Calculated properties

Task: estimate the r2SCAN+rVV10 result for Ni₂Sc₂Te₅ (space group C2/m, #12).
Answer: maximum on-site magnetic moment 0.54 μ_B, magnetization 0.00 T, Fermi-level spin polarization magnitude 0.00 % and energy advantage of parallel spin alignment over the best alternative arrangement -9 meV per magnetic atom